With DFT-HSE06, we obtain for rhombohedral Sr2BiI (space group R-3m) a calculated band gap of 1.6 eV.

With DFT-HSE06, we obtain for cubic Tl2TeCl6 (space group Fm-3m) a calculated band gap of 3.1 eV.

Calculations on monoclinic AuSn2P3 (space group Cc) with DFT-HSE06 yield a calculated band gap of 0.0 eV.

With HSEsol, we obtain for tetragonal Ge2Si (space group P43212) a calculated band gap of 1.4 eV.